At the r2SCAN level, Fe2 Ni5 Pt2 [C2/m, No. 12] (remark: without LO-TO splitting) shows a highest zone-center phonon of 289 cm-1.